According to HSE06, a vacancy–vacancy defect pair (V_O–V_Zn) in GaInO₄Zn (No. 10) (Ga and Zn ordered in rows, charge +1, spin 1/2, on the O site with 2 Ga and 2 Zn at a mean 1.99 Å, about C1 symmetry, nucleus: In with 6 O at 2.13 to 2.23 Å, 2.22 Å from the atom with the most spin) (remark: the isotropic part lacks core polarization) has a smallest-magnitude principal value of the ¹¹⁵In hyperfine tensor of -161 MHz, an indium-115 hyperfine tensor eigenvalue with the second-largest absolute value of -164 MHz and a ¹¹⁵In hyperfine A-tensor eigenvalue with the largest absolute value of -166 MHz.
According to HSE06, a fluorine–fluorine defect pair (F_O–Fᵢ) in bixbyite In₂O₃ (No. 206) (charge +1, spin 1/2, about C1 symmetry, nucleus: In with 6 O at 2.08 to 2.26 Å, 2.16 Å from the atom with the most spin) (remark: the isotropic part lacks core polarization) has a smallest-magnitude principal value of the ¹¹⁵In hyperfine tensor of -183 MHz, an indium-115 hyperfine tensor eigenvalue with the second-largest absolute value of -187 MHz and a ¹¹⁵In hyperfine A-tensor eigenvalue with the largest absolute value of -202 MHz.